DFT results

According to GGA-PBEsol, the (110) surface of tetragonal Y3Cu (P4/mmm, No. 123) (9.8 Å film) has a surface energy of 1.0 J/m².